* m-HfO$_2$(010) between two Mo(110) contacts (5.6 extra O/nm²), interstitial O (1.5 Å outside the electrode's outer plane; nearest its centre are O at 0.0 Å, Hf at 2.0 Å and Mo at 2.0 Å) in a stack: PBEsol on r2SCAN geometries (remark: atoms' shifts narrowly missed their lab check; one small model of the interface) defect-induced initial-state O 1s core-level shift for one atom 2.8 Å from the defect center -0.06 eV, defect-induced initial-state O 1s core-level shift for one atom 3.0 Å from the defect center -0.02 eV, defect-induced initial-state Mo 3d core-level shift for one atom 3.1 Å from the defect center -0.02 eV, defect-induced initial-state Mo 3d core-level shift for one atom 3.2 Å from the defect center 0.00 eV, change in O 1s binding energy on introducing the defect (initial-state model, single atom, lower in value of 2 kinds of site 3.3 Å from the defect centre) -0.06 eV, initial-state O 1s BE shift due to the defect for the atom with the higher of 2 distinct values 3.3 Å from its center 0.03 eV
* SiO$_2$/Si(001), Si dangling bond (backed by three Si, a model of the Pb1 centre) with added S (charge +1; at the interface; nearest its centre are S at 1.1 Å, Si at 1.1 Å and Si at 2.4 Å) in a stack: PBEsol on HSE06 geometries (remark: atoms' shifts narrowly missed their lab check; one small model of the interface) defect-induced initial-state O 1s core-level shift for one atom 4.0 Å from the defect center 0.24 eV, defect-induced initial-state Si 2p core-level shift for one atom 4.2 Å from the defect center 0.14 eV, change in O 1s binding energy on introducing the defect (initial-state model, single atom, lower in value of 2 kinds of site 4.2 Å from the defect centre) 0.13 eV, initial-state O 1s BE shift due to the defect for the atom with the higher of 2 distinct values 4.2 Å from its center 0.19 eV, defect-induced initial-state Si 2p core-level shift for one atom 4.6 Å from the defect center 0.32 eV
* a-SiO$_2$ on a-InGaZnO$_4$, O vacancy with added N (charge +5; 0.5 Å into the amorphous InGaZnO4 from the interface; nearest its centre are N at 0.0 Å, O at 1.2 Å and O at 1.4 Å) in a stack: PBEsol on HSE06 geometries (remark: atoms' shifts narrowly missed their lab check; one small model of the interface; includes a wider rearrangement of the stack; an unsure alignment; atoms move off their sites; the passivant doesn't stay bonded at the defect) initial-state O 1s BE shift due to the defect for the atom with the higher of 2 distinct values 3.5 Å from its center 0.80 eV, defect-induced initial-state Si 2p core-level shift for one atom 3.5 Å from the defect center 1.18 eV, defect-induced initial-state O 1s core-level shift for one atom 3.6 Å from the defect center 0.12 eV, defect-induced initial-state Zn 2p core-level shift for one atom 3.7 Å from the defect center 0.33 eV
* SiO2 on 4H-SiC(1-100), interstitial H (charge -1; 1.2 Å into the amorphous SiO2 from the interface; nearest its centre are H at 0.0 Å, O at 1.0 Å and C at 1.7 Å) in a stack: PBEsol on HSE06 geometries (remark: atoms' shifts narrowly missed their lab check; one small model of the interface; its carriers may lie in a trap of the stack's own; the H stays a proton, with its electrons on the stack's own atoms) initial-state O 1s BE shift due to the defect for the atom with the higher of 2 distinct values 3.4 Å from its center -0.47 eV, defect-induced initial-state C 1s core-level shift for one atom 3.5 Å from the defect center -0.63 eV, defect-induced initial-state Si 2p core-level shift for one atom 3.6 Å from the defect center -0.44 eV